Zr10Ga3Sb3 (space group P-62m) by r²SCAN -> net moment 0.00 μB per atom
W3Mo13 (space group Amm2) by r²SCAN -> net moment 0.00 μB per atom
TcSi (space group P213) by r²SCAN -> net moment 0.00 μB per atom
CdGaON (space group Pca21) by r2SCAN+rVV10 -> net moment 0.00 μB per atom
zircon-type SmCrO4 by r²SCAN (remark: 4f moments left out; the magnetic order is undecided) -> net moment 0.17 μB per atom
Zr3TiN (space group C2/m) by r²SCAN (remark: the magnetic order is undecided) -> net moment 0.00 μB per atom
Zr5GaSn3 (space group P63/mcm) by r²SCAN -> net moment 0.00 μB per atom
Pt3Al (space group P4/mbm) by r²SCAN -> net moment 0.00 μB per atom
cubic SrTiO3 (space group Pm-3m) by r²SCAN -> net moment 0.00 μB per atom
HfMo (space group Pm-3m) by r²SCAN -> net moment 0.00 μB per atom
HfFe2Si2 (space group Pbcm) by r²SCAN -> net moment 0.00 μB per atom
Ti3AlC (space group Pm-3m) by r²SCAN -> net moment 0.00 μB per atom
ordered Nb5Sn1.5Ge1.5 (space group Fmm2) by r²SCAN -> net moment 0.00 μB per atom
MnCoGa (space group I4mm) by r²SCAN -> net moment 1.67 μB per atom
Co21Ga2B6 (space group Fm-3m) by r²SCAN -> net moment 0.90 μB per atom
MoSi2-type OsAl2 by r²SCAN -> net moment 0.00 μB per atom